Computed values

substrate-free ZrO<sub>2</sub> film with a thickness of 5 cation layers, cut parallel to the (111) plane of the polar Pca21 crystal, polar axis along c, 4 O replaced by NH on each surface per 46 Å² cell by r2SCAN+rVV10 (remark: the same calculation in HSE06 missed its lab check; sensitive to the arrangement of H; the k-mesh can miss a band edge) → ionisation energy (from the bulk band edge, polarization's positive face) 4.85 eV, ionisation energy (from the bulk band edge, polarization's negative face) 6.12 eV
substrate-free HfO<sub>2</sub> film with a thickness of 6 cation layers, cut parallel to the (010) plane of the polar Pca21 crystal, polar along c, each face carrying 2 HF per 26 Å² surface cell by HSE06 on r2SCAN+rVV10 geometries (remark: this method missed its lab check; sensitive to the arrangement of H; the k-mesh can miss a band edge) → ionisation energy (from the bulk band edge, mean of both faces) 8.73 eV
m-Hf<sub>0.5</sub>Zr<sub>0.5</sub>O<sub>2</sub> (-111) slab in vacuum (P21/c, 6 cation layers), ordering: alternating Hf/Zr planes, cell: 2×1, adsorbates: none by r2SCAN+rVV10 (remark: not checked against measurements; the k-mesh can miss a band edge) → ionisation energy (mean of both faces) 6.83 eV, electron affinity (mean of both faces) 2.88 eV, calculated band gap (counting any surface states) 3.94 eV
a free-standing (101) film of 6 cation layers cut from tetragonal (P42/nmc) HfO2, indexed on a 3.6 × 3.6 × 5.2 Å cell, bare, doped with 2 Dy for Hf and 1 O vacancy per 45 Å² cell, dopants in the second cation layer by one-shot HSE06 on r2SCAN+rVV10 orbitals and geometries (remark: not checked against measurements; the doped film is only metastable; the k-mesh can miss a band edge; 4f levels left out) → ionisation energy (face near the dopants) 6.77 eV, ionisation energy (far face) 7.90 eV, electron affinity (face near the dopants) 1.60 eV, electron affinity (far face) 2.73 eV, calculated band gap (counting any surface states) 5.17 eV
unsupported (010) nanosheet of 5 cation layers taken from the θ polymorph of Al<sub>2</sub>O<sub>3</sub> (C2/m), indexed with a = 11.8 Å, b = 2.9 Å, c = 5.6 Å, no adsorbates by one-shot HSE06 on r2SCAN+rVV10 orbitals and geometries (remark: this method missed its lab check; it may have no barrier to the lower form; only metastable; the k-mesh can miss a band edge) → ionisation energy (from the bulk band edge, face with the higher vacuum level) 9.16 eV, ionisation energy (from the bulk band edge, face with the lower vacuum level) 8.23 eV
self-standing TiO<sub>2</sub>(001) film of 4 cationic layers derived from the bulk brookite structure, indexed with a = 9.2 Å, b = 5.4 Å, c = 5.1 Å, no adsorbates by r2SCAN+rVV10 (remark: the same calculation in HSE06 missed its lab check; the k-mesh can miss a band edge) → ionisation energy (from the bulk band edge, mean of both faces) 7.43 eV